1. ZnTe with As impurities at 10^18.3 cm⁻³, grown at 900 °C under conditions corresponding to 0.25 on a scale from anion-poor (0) to anion-rich (1): VASP (PBEsol) log₁₀(p/cm⁻³) 18.42, log₁₀ of the concentration of compensating charges in cm⁻³ 13.58, chemical potential excess over saturation -0.941 eV
2. MoS2, doped with 10^20.67 cm⁻³ Ta, grown at 1100 °C with anion share 0.85: VASP (PBEsol) log₁₀(p/cm⁻³) 20.67, chemical potential excess over saturation -0.252 eV
3. CuI, doped with 10^15 cm⁻³ Li, grown at 200 °C with anion share 0.8: VASP (PBEsol with hybrid band edges) log₁₀(p/cm⁻³) 18.71, acceptor ionisation energy 0.150 eV, log₁₀ of the concentration of compensating charges in cm⁻³ 16.36, chemical potential excess over saturation -0.579 eV
4. WS2 with Nb impurities at 10^20.7 cm⁻³, grown at 800 °C under conditions corresponding to 0.6 on a scale from anion-poor (0) to anion-rich (1): VASP (PBEsol) log₁₀(p/cm⁻³) 20.70, acceptor ionisation energy 0.110 eV, solid solubility as log10(atoms/cm³) 20.62, chemical potential excess over saturation 0.0559 eV